First-principles data

PBEsol on HSE06 geometries predicts that a Si vacancy (charge +2; 1.4 Å into the 4H-SiC from the interface at the C face (000-1) of 4H-SiC; nearest its centre are C at 0.5 Å, C at 1.6 Å and C at 1.6 Å) in a stack of 4H-SiC slab with SiO₂-covered polar surfaces (remark: atoms' shifts narrowly missed their lab check; one small model of the interface; atoms move off their sites) has an initial-state shift in the 1s binding energy of one carbon atom caused by the defect centered 0.5 Å away of 2.93 eV, an initial-state contribution to the defect-induced C 1s binding-energy shift ΔE_B of an individual atom 1.6 Å from the defect center (algebraically lower of 2 distinct shifts at that distance) of 1.97 eV, a mean defect-induced chemical shift of the carbon 1s binding energy (initial state, 2 atoms, higher-valued of 2 environments at 1.6 Å from the defect centre) of 2.05 eV, an initial-state shift in the 1s binding energy of one oxygen atom caused by the defect centered 2.6 Å away of 2.60 eV, an initial-state Si 2p binding-energy shift caused by the defect, mean over 2 atoms 3.0 Å from the defect's centre, the 3rd highest in value of 3 sorts there of 1.00 eV and an initial-state defect-induced Si 2p BE shift (mean of 3 atoms, 3.0 Å from the defect's centre, 2nd highest of 3 sorts there) of 1.08 eV.